DFT results

Crystal & System & Functional & Remark & Result \\
\hline
near-interface H interstitial at Al$_2$SiO$_5$ on GaN(0001) & 2.3 Å into amorphous Al$_2$SiO$_5$ from interface 2, N face (000$\bar{1}$) of GaN against Al$_2$SiO$_5$, bonded to 2 O at charge +1 and to 1 Al at charge -1 & DFT-r2SCAN & one site in one model; the same calculation in HSE06 missed its lab check & +1/-1 trap level above the GaN valence band edge 2.05 eV \\
a Ga vacancy near the interface of HfO2 on GaN(0001) & 6.1 Å into the GaN from interface 1, the Ga face, (0001), of GaN against HfO2, at a site bonded to 4 N & DFT-HSE06 & one site in one model; a metastable level; the defect moves or rebonds away from this site; a broken-symmetry spin state; this method missed its lab check & +2/+1 trap level above the GaN valence band edge 1.34 eV; E$_{CBM}$(GaN) − ε(+2/+1) 1.87 eV; thermodynamic transition level ε(+2/+1) relative to the valence band maximum of amorphous HfO$_2$ 2.46 eV; depth of the (+2/+1) defect level below the conduction band edge of amorphous HfO$_2$ 3.09 eV \\